First-principles data

Calculations on the cyclo[C(CHC)CCCHCHCH] surface species on ruthenium (10-11) with RPBE//rev-vdW-DF2 (remark: the same calculation in rev-vdW-DF2 missed its lab check) yield a formation energy (reference species: CH4(g), H2(g)) of 9.94 eV.

Calculations on the Na + Re system (two neutral atoms in free space) (sign convention: + for a positive Re end, state: lowest found) with scalar-relativistic r2SCAN yield a dipole moment at R = 0.25 Å of 1.51 D, a dipole moment at R = 0.3 Å of -0.02 D, a dipole moment at R = 0.35 Å of -0.54 D, a dipole moment at R = 0.4 Å of -1.12 D, a dipole moment at R = 0.45 Å of -2.26 D and a dipole moment at R = 0.5 Å of -3.85 D.